First-principles data

m-HfO2, barium–fluorine defect pair (Ba_Hf–F_O), charge 0, spin 1/2, on the O site with 3 Hf at a mean 2.08 Å, about C1 symmetry, nucleus: Ba with 1 F at 2.40 Å and 7 O at 2.40 to 3.25 Å, part of the defect, 4.43 Å from the atom with the most spin by HSE (remark: this charge is never the stable one; the isotropic part lacks core polarization) → isotropic ¹³⁷Ba hyperfine coupling a 84.4 MHz, anisotropic ¹³⁷Ba hyperfine parameter b (A∥ = a + 2b) 27.6 MHz